Simulation summary

Calculations on a vacancy–sodium defect pair (VO–NaMg) in magnesia in Fm-3m (charge 0, spin 1/2, about C4v symmetry, nucleus: Na with 5 O at 2.21 to 2.22 Å, part of the defect, 4.27 Å from the atom with the most spin) with DD-PBE0 on HSE06 geometries (remark: the isotropic part lacks core polarization) yield an isotropic part of the sodium-23 hyperfine tensor of 42.3 MHz and an anisotropic ²³Na hyperfine constant b (A∥ = a + 2b) of 6.85 MHz. Calculations on the dissociation of adsorbed IrF into adsorbed Ir and F on Ir(111) with 3.9 preadsorbed N atoms per nm² (1.03 nm² cell) with RPBE//rev-vdW-DF2 yield a reaction barrier measured from the adsorbed reactant of 1.65 eV, an Ea,rev (from separately adsorbed products) of 0.46 eV and a ΔETS relative to the clean surface (gas-phase reference for both) of 0.78 eV. With HSE06 hybrid DFT, we obtain for an O vacancy with 2 N in place of 2 O beside it near the interface of amorphous HfO2 on amorphous SiO2 (0.3 Å into the amorphous HfO2 from interface 1) (remark: one site in one model) a total spin magnetic moment (q = -1) of 1 μ_B and a peak single-atom spin from Hirshfeld population analysis, on Si, in the -1 charge state of 0.46 μ_B. With r2SCAN meta-GGA, we obtain for F on N's site with added H near the interface of Al2O3 on GaN(0001) (0.4 Å into the GaN from interface 1, the Ga face, (0001), of GaN against Al2O3) (remark: one site in one model; a metastable level in HSE06; the same calculation in HSE06 missed its lab check) a trap energy ET − EV for the +3/+2 transition, with respect to the GaN valence band of 1.69 eV and a trap energy ET − EV for the +2/+1 transition, with respect to the GaN valence band of 0.34 eV. Calculations on a Ga atom (bonded to 5 O; 3.87 Å from the defect) at an O vacancy holding one H (charge +1; as H on metal; the missing O was bonded to 1 In and 2 Ga; nearest metals Ga at 1.7 Å, Ga at 1.8 Å, In at 2.6 Å, Ga at 3.3 Å and In at 3.7 Å) in a-InGaO (In:Ga = 1:5) with r2SCAN meta-GGA (remark: not checked against measurements; a learned potential made the glass; without the cell's charged background, about 0.2 eV higher per unit of positive charge; with the core hole its sign may differ) yield an initial-state Ga 1s core-level shift (CLS) from the mean Ga binding energy in the defect-free film of 0.24 eV and a Ga 1s BE shift (initial state only, same atom, defective minus pristine) of 0.12 eV. With PBE0-D3(BJ)/SMD//B3LYP-D4 with no outer waters, we obtain for the aqueous conversion of [Hf(C7H5O2)(OH)3(H2O)2] (distorted pentagonal bipyramidal, singlet, ligand bound by 2 carboxyl O) to [Hf(C7H5O2)(OH)3(H2O)] (octahedral, singlet, ligand bound by 2 carboxyl O) (balanced by liquid water; ligand, in any protonation state: benzoate) (remark: not checked against measurements) a Gibbs energy change under standard-state conditions at 25 °C of -12.4 kJ/mol. Calculations on a Ga atom (bonded to 4 O; 2.93 Å from the defect) at interstitial H (charge -1; as a hydroxyl; nearest metals Zn at 2.4 Å, Ga at 2.4 Å, In at 2.7 Å, Zn at 2.8 Å and Zn at 2.8 Å) in amorphous InGaZnO_x (In/Ga/Zn molar ratio 1/3/2) with HSE06 on r2SCAN geometries (remark: such values missed their lab check; a learned potential made the glass; metals trap two of the electrons, and in HSE06 such forms are almost never as stable as charge +1; the sign means little, as η is near 1) yield a ⁷¹Ga quadrupole coupling C_Q (eQV_zz/h) of -16.2 MHz. With one-shot HSE06 on r2SCAN+rVV10 orbitals and geometries, we obtain for an unsupported (100) nanosheet comprising 6 cationic layers of antipolar Pbca-HfO2 (indexed on a 10.0 × 5.2 × 5.0 Å cell, at -3% biaxial strain, bare) (remark: not checked against measurements; it may have no barrier to the lower form; only metastable; the k-mesh can miss a band edge) a bulk-referenced EA on the higher-vacuum-level side of the slab of 2.88 eV and an electron affinity E_vac − EC (bulk EC, lower of the two faces' vacuum levels) of 2.83 eV. With HSE06 ΔSCF on r2SCAN+rVV10 geometries, we obtain for a surface Ga atom (bonded to 3 N, and to C of the adsorbate; 0.1 Å above the adsorbate-free surface's top heavy atom; one of 2 alike) beside reacted AlMe3 (split into CH3Al (on Ga and N) and 2 × CH3 (on Ga)) on bare GaN(10-10) (coverage 1.01 per nm²) (remark: its lab check passed, but had no case like this; its calibration, in a metal, may not carry over; other products may be lower) a Ga 2p3/2 binding energy (referenced to the vacuum level of the adsorbate-free surface, calibrated to one measured line) of 1121.54 eV. With HISS, we obtain for a Si dangling bond (backed by two C and one N) with added SH near the interface of nitrided SiO2 on 4H-SiC(11-20) (0.7 Å into the 4H-SiC from interface 1) (remark: one site in one model; the site was built around H, so may be tight; a lower structure may be missing; its depth differs with its charge; not checked against measurements) a binding energy with respect to a gas-phase SH radical, positive when bound, with charge q = 0 before and after of 3.34 eV, a binding energy (positive if bound) relative to a free SH radical (Fermi level at the VBM of 4H-SiC) of 1.70 eV, a binding energy (positive if bound) relative to a free SH radical (Fermi level at mid-gap of 4H-SiC) of 3.34 eV and a binding energy (positive if bound) relative to a free SH radical (Fermi level at the CBM of 4H-SiC) of 2.88 eV. Calculations on an O atom (neighbours Zn at 1.99 Å (which has 4 O), Zn at 1.99 Å (4 O), In at 2.16 Å (5 O), In at 2.17 Å (6 O)) in a-InZnO (In:Zn = 1:1) (defect-free, quenched sample 6) with r2SCAN ΔSCF (remark: not checked against measurements; a learned potential made the glass) yield a ΔBE(O 1s) relative to the O mean in the defect-free film of -0.13 eV. Calculations on substitutional iron on the yttrium site (FeY) in cubic yttrium(III) oxide (on the Y site with 6 O neighbours at a mean 2.28 Å, net spin 5 μB at charge 0 and 4 μB at charge -1) with HSE06 hybrid DFT (remark: such values missed their lab check) yield a PL band width W(0 K) for electron capture by the 0 state of 0.61 eV. With HSE06 on r2SCAN+rVV10 geometries, we obtain for Mg,W-codoped polar orthorhombic ZrO2 (Pca2₁) with 3.12% Mg and 3.12% W on the cation sites (stress-free, one quasi-random Zr30MgWO64 cell, lowest unconstrained path found for polarization reversal in 32 formula units) (remark: not checked against measurements) a ferroelectric switching barrier of 17.8 meV per formula unit. Calculations on a C atom (bonded to 3 H and O; one of 3 alike) of intact adsorbed Al(OMe)3 on hydroxylated α-Al2O3(0001), with 15.3 bridging OH per nm² (coverage 0.73 per nm²) with r2SCAN ΔSCF on r2SCAN+rVV10 geometries (remark: not checked against measurements) yield a core-level C 1s binding-energy shift (relative to C bonded to 3 H and O in gaseous Al(OMe)3) of -1.17 eV, an initial-state part of the C 1s shift (relative to C bonded to 3 H and O in gaseous Al(OMe)3) of -0.34 eV and a final-state (screening) part of the C 1s shift (relative to C bonded to 3 H and O in gaseous Al(OMe)3) of -0.83 eV. Calculations on a C atom (bonded to 3 H and Zn; one of 2 alike) of intact adsorbed ZnMe2 on bare Ru(0001) (coverage 0.99 per nm²) with r2SCAN+rVV10 (remark: at best metastable, as a reacted form is lower) yield a shortest C–H bond length of 1.09 Å, a longest C–H bond length of 1.10 Å, a d(C–Zn) of 1.98 Å and a height above the topmost non-hydrogen atom of the adsorbate-free surface of 2.7 Å. With ωB97M-V/C-PCM//B3LYP-D4, we obtain for the aqueous cleavage of the Si-N bond of Si(SiH3)(NH2)2-NHSiH3 (a cluster model of silicon-rich nitride) by HF with H3O⁺ (3 further explicit waters, etchant at 1 mol/L, its parts already together, associative path) (remark: this method missed its lab check) a G_rel of the 1st TS (forming Si–O bond, 25 °C, zero at separated reactants) of -24.2 kJ/mol, a free-energy difference at 25 °C (first intermediate, an adduct, minus separated reactants) of -37.6 kJ/mol and a G_rel of TS3 (forming Si···F bond, 2 H transfers, zero at separated reactants, 25 °C) of -41.9 kJ/mol. Calculations on a freestanding 1.91 nm (100) film of osmium monosilicide in Pm-3m (13 atomic layers, both faces Si-terminated, 300 K, current along [010]) with RPBE on rescaled r2SCAN geometries (remark: not checked against measurements; functionals differ widely on its moments) yield a width-normalized ballistic conductance at ΔEF = -0.2 eV of 16.1 G₀/nm, a width-normalized ballistic conductance at ΔEF = -0.1 eV of 16.5 G₀/nm, a width-normalized ballistic conductance at ΔEF = +0.1 eV of 13.7 G₀/nm and a width-normalized ballistic conductance at ΔEF = +0.2 eV of 11.6 G₀/nm. Calculations on an O atom (bonded to 4 Zn; 3.49 Å from the defect) at an O vacancy (charge 0; the missing O was bonded to 1 In and 3 Zn; nearest metals Zn at 1.7 Å, In at 2.4 Å, Zn at 2.4 Å, Zn at 2.7 Å and Zn at 3.0 Å) in a-InZnO (In:Zn = 1:2) with r2SCAN meta-GGA (remark: such values missed their lab check; a learned potential made the glass) yield a NQCC C_Q for ¹⁷O of -2.91 MHz and an EFG tensor asymmetry of 0.68. With BEEF-vdW on rev-vdW-DF2 geometries, we obtain for an ordered monolayer of the phosphonic acid C2H7O3P (R-PO(OH)2 → RPO3H* + H*, R = ethyl, H* on a surface anion) on clean AlN(10-10) surface (4.32 molecules per nm², 2 per cell) (remark: not checked against measurements; protons moved, so the layer isn't quite the equation's product; the molecules pull a cation off the surface, and may etch it) a reaction energy per molecule relative to the uncoated surface and gas-phase molecules (negative = favorable) of -5.40 eV. With PW6B95-D3(BJ)//ωB97X-D3(BJ), we obtain for the gas-phase reaction HfCp2Cl2 + Si(NH2)4 → Hf(NH2)Cp2Cl + SiCl(NH2)3 (second reactant: a molecular model of an amino group; surface modeled: silicon nitride) (remark: not checked against measurements) a molar reaction enthalpy ΔrH at T = 298 K of 54.7 kJ/mol. With r2SCAN+rVV10, we obtain for a shorted MIM capacitor with a wurtzite Al0.75Sc0.25N(0001) dielectric and V(110) electrodes (8 cation planes thick, ordered alloy with zigzag chains of the rarer cation, bcc V strained to fit the film, single domain, planes counted from the interface that the polarization points away from) (remark: not checked against measurements; the electrode is strained by up to 5.3%; an interface reacted) a mean net Bader charge on the cations of cation layer 7 of 2.12 e and a mean net Bader charge on the cations of cation layer 8 of 1.41 e. Calculations on Pbcn-phase HfO2 with Tb substituting 6.25% of the cations, compensated by O vacancies at 1.56% of O sites (stress-free, one quasi-random Hf30Tb2O63 cell) with DFT (PBEsol) (remark: not checked against measurements) yield a ΔE relative to the polar Pca2_1 phase of 84.4 meV per formula unit. Calculations on gaseous IrCp(C2Me2)(CO) (name: (2-butyne)(carbonyl)(cyclopentadienyl)iridium) with binary-encounter-Bethe (BEB) theory on G0W0 levels//ωB97X-D3(BJ) (remark: not checked against measurements) yield a total EI cross section (50 eV) of 32.2 Å², a total EI cross section (70 eV) of 33.8 Å², a total EI cross section (100 eV) of 32.7 Å², a total EI cross section (200 eV) of 25.9 Å², a total EI cross section (500 eV) of 15.2 Å² and a total EI cross section (1000 eV) of 9.22 Å². With PBEsol on HSE06 geometries, we obtain for an yttrium–gallium defect pair (YZr–GaHf) in hafnium zirconate in Pc (polar orthorhombic phase, Hf and Zr in alternate (001) planes, charge -1, spin 1/2, about C1 symmetry, nucleus: Hf with 7 O at 2.03 to 2.28 Å, 4.58 Å from the atom with the most spin) (remark: this charge is never the stable one) an integrated spin magnetization in the atom's Voronoi volume of 0.001 electrons.